Calculated properties

* cubic yttrium sesquioxide [Ia-3], Y-site Ge (Ge<sub>Y</sub>), charge 0, spin 1/2, on the Y site with 6 O at a mean 2.28 Å, about C3 symmetry, nucleus: Y with 6 O at 2.26 to 2.31 Å, 5.17 Å from the atom with the most spin, mean of 3 alike: r2SCAN on HSE06 geometries (remark: this charge is never the stable one; the isotropic part lacks core polarization) ⁸⁹Y Fermi contact coupling a<sub>iso</sub> -0.66 MHz, ⁸⁹Y uniaxial hyperfine constant (A∥ − a<sub>iso</sub>)/2 -0.03 MHz